Relaxed structures from a DFT study of Re on Mo's site next to a vacancy of Mo in MoS2 (P63/mmc); 2H polytype, at the measured lattice

They can include metastable forms, forms that only their symmetry keeps from distorting, and reference structures, such as a clean host or a free molecule. Many lattices were held, and may come from another functional. Learned potentials proposed many of the starting structures, and made any amorphous part.

A supercell with the defect (38 Mo, 1 Re and 80 S atoms, charge -1), relaxed in r2SCAN:
119
Lattice="12.676 0 0 1.5845 -2.7444 -12.324 1.5845 13.7222 0" pbc="T T T"
S 9.456 -1.859 -10.798
S 12.561 -1.923 -10.799
S 6.295 -1.813 -10.813
S 7.961 0.907 -10.792
S 11.181 0.866 -10.768
S 4.779 0.957 -10.813
S 14.308 1.018 -10.776
S 9.525 3.635 -10.797
S 3.201 3.721 -10.8
S 6.359 3.669 -10.797
S 12.69 3.706 -10.796
S 4.763 6.429 -10.801
S 7.913 6.401 -10.801
S 11.061 6.4 -10.803
S 14.258 6.431 -10.801
S 9.45 9.147 -10.797
S 12.613 9.107 -10.802
S 3.138 9.158 -10.799
S 6.298 9.177 -10.811
S 2.767 -1.618 -10.264
Mo 11.072 -1.013 -9.244
Mo 7.898 -0.928 -9.243
Mo 4.8 -0.826 -9.243
Mo 6.369 1.839 -9.243
Mo 9.557 1.806 -9.243
Mo 3.233 1.901 -9.243
Mo 12.778 1.886 -9.242
Mo 4.779 4.615 -9.243
Mo 7.937 4.571 -9.243
Mo 11.083 4.583 -9.243
Mo 14.276 4.619 -9.243
Mo 3.168 7.337 -9.244
Mo 6.341 7.342 -9.244
Mo 9.478 7.317 -9.244
Mo 12.639 7.302 -9.244
Re 4.728 9.973 -9.243
Mo 11.037 10.04 -9.244
Mo 14.197 9.997 -9.243
Mo 7.865 10.082 -9.244
S 2.767 -1.619 -8.221
S 7.961 0.908 -7.694
S 11.18 0.866 -7.718
S 1.632 1.02 -7.707
S 4.779 0.957 -7.672
S 9.525 3.635 -7.689
S 3.201 3.723 -7.685
S 6.359 3.669 -7.689
S 12.689 3.708 -7.69
S 4.764 6.43 -7.686
S 7.913 6.401 -7.686
S 11.061 6.4 -7.684
S 14.258 6.431 -7.685
S 9.45 9.148 -7.691
S 12.612 9.108 -7.685
S 3.138 9.158 -7.687
S 6.298 9.176 -7.676
S 14.145 11.799 -7.687
S 7.88 11.909 -7.673
S 11.041 11.864 -7.689
S 1.586 -0.915 -4.646
S 4.75 -0.913 -4.64
S 7.924 -0.913 -4.637
S 11.091 -0.913 -4.641
S 3.172 1.834 -4.64
S 6.342 1.832 -4.635
S 9.513 1.828 -4.634
S 12.675 1.833 -4.638
S 1.586 4.572 -4.634
S 4.758 4.574 -4.635
S 7.929 4.572 -4.633
S 11.096 4.571 -4.631
S 3.17 7.316 -4.637
S 6.341 7.317 -4.636
S 9.51 7.316 -4.635
S 12.678 7.314 -4.635
S 4.753 10.069 -4.641
S 7.923 10.064 -4.639
S 11.092 10.062 -4.638
S 14.26 10.061 -4.641
Mo 1.585 0.917 -3.09
Mo 4.754 0.917 -3.082
Mo 7.926 0.916 -3.08
Mo 11.094 0.913 -3.076
Mo 3.172 3.66 -3.079
Mo 6.342 3.66 -3.079
Mo 9.512 3.657 -3.077
Mo 12.68 3.658 -3.074
Mo 1.587 6.403 -3.079
Mo 4.756 6.404 -3.081
Mo 7.926 6.403 -3.079
Mo 11.094 6.402 -3.078
Mo 3.169 9.149 -3.085
Mo 6.338 9.15 -3.085
Mo 9.507 9.148 -3.083
Mo 12.677 9.147 -3.083
Mo 4.752 11.896 -3.081
Mo 7.921 11.894 -3.085
Mo 11.093 11.892 -3.083
Mo 14.26 11.893 -3.088
S 3.165 1.829 -1.526
S 6.339 1.83 -1.525
S 9.51 1.827 -1.519
S 12.683 1.826 -1.52
S 1.589 4.575 -1.521
S 4.757 4.576 -1.525
S 7.928 4.573 -1.522
S 11.096 4.574 -1.517
S 3.172 7.321 -1.527
S 6.34 7.321 -1.527
S 9.509 7.319 -1.525
S 12.678 7.319 -1.524
S 1.585 10.064 -1.53
S 4.754 10.064 -1.53
S 7.922 10.064 -1.529
S 11.092 10.062 -1.528
S 3.166 12.814 -1.529
S 6.338 12.81 -1.528
S 9.507 12.807 -1.527
S 12.678 12.803 -1.526
